| Compound | Space group | Functional | Result |
|---|---|---|---|
| Fe7MoSe16 | R-3 | DFT (r2SCAN) | energy of cohesion 3.52 eV/atom |
| low-pressure magnesium boron nitride | - | r2SCANh | ΔEf -1.04 eV/atom |